- Cu3 Na1 Se2 [C2/m, No. 12], temperature: 300, doping: 18: r²SCAN complexity factor Nv*K* at 300 K for electron doping of 10¹⁸ cm⁻³ 0.90, n-type PF_best/PF_worst at 300 K and the optimal doping for the best axis 4.7, p-type Fermi surface complexity factor Nv*K* (10¹⁸ cm⁻³, 300 K) 4.1, best-to-worst-axis S²σ ratio at 300 K, at the hole concentration that maximizes the best-axis S²σ 18.3, two-signed Seebeck coefficient S (T = 300 K) 0 μV/K
- Mg2 Sb2 Sr1 [P-3m1, No. 164]: HSE06 calculated smallest valence-to-conduction band separation at the same k-point 2.21 eV